Simulation summary

amorphous Si₀.₅₁P₀.₂₃Al₀.₂₁B₀.₀₅O₁.₉₈₅; r²SCAN (remark: a learned potential made the glass); low-frequency dielectric constant: 4.21